Computed values

| crystal | symmetry | theory | result |
|---|---|---|---|
| K₃CaMg₂H₉ | P-3m1 | r²SCAN+SOC | magnitude of the valence-band spin splitting 0.00 meV; valence-band spin-splitting coefficient α 0.00 eV Å; conduction-band spin splitting Δ_c 0.00 meV; SOC-induced spin-splitting parameter α (conduction band) 0.00 eV Å |
| Ba₈As₃PI₄ | R-3m | r²SCAN+rVV10 | d_NN(Ba–P) 3.21 Å; d_NN(Ba–As) 3.24 Å; d_NN(Ba–I) 3.68 Å |